Simulation summary

HISS + transition-state theory with r2SCAN prefactors predicts that an interstitial H2 molecule in amorphous In-Zn oxide (In:Zn = 2:1) (mean over sites beside voids) (remark: a learned potential made the glass; not checked against measurements; only 4 of 8 sites gave a value) has a log10 of the lowest-barrier hop's rate per second (charge 0, from one H on metal and a hydroxyl to H2, at 100 °C) of 3.7, a log10 of the lowest-barrier hop's rate per second (charge 0, from one H on metal and a hydroxyl to H2, at 250 °C) of 6.4 and a log10 of the lowest-barrier hop's rate per second (charge 0, from one H on metal and a hydroxyl to H2, at 400 °C) of 7.9.
ωB97M-V//r2SCAN+rVV10 gives the ligand transfer F* + AlCl(CH3)2 → CH3* + AlFCl(CH3), which hands CH3 to a top Al atom (originally bonded to 3 O and 3 F) on α-Al2O3(0001) slab with a fluorinated surface holding 15.3 F per nm² (1.37 nm² cell) (remark: r2SCAN+rVV10 missed its lab check on barriers; a surface atom is also pulled from its site; the product has a lower form) an overall energy barrier, desorption included (largest energy rise from any state to any later state) of 2.63 eV.
binary-encounter-Bethe (BEB) theory on Hartree-Fock orbitals with an ωB97M-V threshold gives gaseous ZnEt(NH2) (name: amido(ethyl)zinc) (remark: not checked against measurements) a ⟨σ_ion v⟩ for Maxwellian electrons at kT_e = 2 eV of 3.5e-16 m³/s, a ⟨σ_ion v⟩ for Maxwellian electrons at kT_e = 3 eV of 2.5e-15 m³/s, a ⟨σ_ion v⟩ for Maxwellian electrons at kT_e = 5 eV of 1.5e-14 m³/s and a ⟨σ_ion v⟩ for Maxwellian electrons at kT_e = 10 eV of 7.7e-14 m³/s.
r2SCAN gives CoAl (Pm-3m) (in tension along [111], other stresses relaxed) (remark: run without spin, though a magnetic state lies lower at the highest stress) a ΔV/V0 at 1% tensile strain of 0.6 %, a ΔV/V0 at 2.5% tensile strain of 1.6 %, a ΔV/V0 at 5% tensile strain of 3.2 %, a ΔV/V0 at 7.5% tensile strain of 4.7 %, a ΔV/V0 at 10% tensile strain of 6.2 % and a ΔV/V0 at 12.5% tensile strain of 7.6 %.
transition-state theory on r2SCAN+rVV10 predicts that tricarbonyl(trimethylenemethane)ruthenium adsorbed on a full inhibitor layer of butylphosphonic acid (bound by BuPO3H2 → PC4H10O3* + H*; 3.8 per nm²), less one molecule per cell, on bare C54-TiSi2(001) slab (1.57 nm² cell) (remark: not checked against measurements; the slab has a lower form; with estimated vibrations) has an Arrhenius parameter Ea of molecular desorption at 250 °C of 0.57 eV, a log10 of the attempt frequency for molecular desorption in s⁻¹ at 250 °C of 17.6, a log10 of the molecular desorption rate constant in s⁻¹ at 150 °C of 10.7, a log10 of the molecular desorption rate constant in s⁻¹ at 250 °C of 12.0 and a log10 of the molecular desorption rate constant in s⁻¹ at 350 °C of 12.9.
HSE06+rVV10 on r2SCAN+rVV10 geometries gives one Mo atom on free-standing monolayer 1T-HfS2 with two S vacancies, one in each face and as close as they can be (remark: the same calculation in r2SCAN+rVV10 missed its lab check; may not be converged) an Eb at the lowest-energy site, relative to the free atom (positive = bound) of 4.17 eV, an ETS (through-sheet penetration, free atom = 0) of -2.48 eV, an energy change from an adatom on the pristine sheet to the most stable site of -1.11 eV and an energy difference between the penetration transition state and an adatom on the pristine sheet, positive if the transition state is higher of 0.58 eV.
r2SCAN predicts that scandium at the Σ5 [001](310) symmetrical tilt grain boundary in fcc copper (1.24 solute atoms per nm²) (remark: this method missed its lab check) has a segregation energy at the most favorable segregation site, referenced to the lowest-energy bulk Cu site (negative means segregation is favorable) of -1.44 eV.
transition-state theory on rev-vdW-DF2//r2SCAN+rVV10 predicts that the reaction Ru(EtCp)(NC4H4) → C11H12NRu* + H* (by C-H scission; Ru(EtCp)(NC4H4) = (ethylcyclopentadienyl)(pyrrolyl)ruthenium) at a full inhibitor layer of acetylacetone (enol) (bound by Hacac → C5H7O2* + ½ H2; 2.5 per nm²) on bare Ru(0001) surface (1.57 nm² cell, gas at 10 Pa) (remark: not checked against measurements; a spectator ligand has slipped on or left its metal; an unconfirmed saddle; other bonds change too; the inhibitors move aside, over an unknown barrier; the top may be a constrained point on the way into the layer; with estimated vibrations) has an Arrhenius activation energy of the reaction from the adsorbed state at 250 °C of 1.87 eV, a log10 of the forward rate constant from the adsorbed state (s⁻¹) at 250 °C of -5.4, a common logarithm of the rate coefficient for the reverse process (per second) at 250 °C of 8.7 and a base-10 logarithm of the reactive sticking coefficient, 250 °C of -16.5.